Calculated properties

VPd8 in I4/mmm, Pt substituting for Pd (next to 10 Pd and 2 V), 1 in 24
functional: MACE-MPA-0 (machine-learned potential)
substitution energy: -0.27 eV

MgCd4Se2Te3 in Cm
functional: MACE-MPA-0+D3(BJ) (machine-learned potential)
volume: 32.0 Å³ per atom